Simulation summary

| compound | case | theory | (+/2+) thermodynamic transition level above the valence band edge [eV] | dε(+2/+1)/dP, referenced to the VBM [meV/GPa] | pressure coefficient of the (+2/+1) transition level relative to the conduction band, as depth below the CBM [meV/GPa] | lab value |
|---|---|---|---|---|---|---|
| silicon | substitutional Te impurity (Te(Si)), lowest-energy configuration for each charge state | DD-r²SCAN | 0.64 | -6 | -11 | Si (Fd-3m): defect level above the valence band 0.73 eV (for Te, double donor, Te+/Te2+ (A-center), optical threshold, approximate, photo-ESR) |